Simulation summary

Calculations on an O atom (bonded to 1 In, 1 Ga and 1 Zn; 3.70 Å from the defect) at an O vacancy holding two H (charge +2; as one H on metal and a hydroxyl; the missing O was bonded to 2 In and 1 Ga; nearest metals Ga at 1.7 Å, In at 2.0 Å, In at 2.4 Å, Ga at 3.3 Å and Zn at 3.8 Å) in low-density amorphous structure of InGaZnO4 at 4.75 grams per cubic centimetre with r²SCAN (remark: not checked against measurements; a learned potential made the glass; without the cell's charged background, about 0.2 eV higher per unit of positive charge; with the core hole its sign may differ) yield an initial-state contribution to the O 1s binding energy shift from the average over O atoms in the defect-free film of 0.16 eV and an initial-state O 1s core-level binding energy shift relative to the same atom in the defect-free structure of 0.19 eV.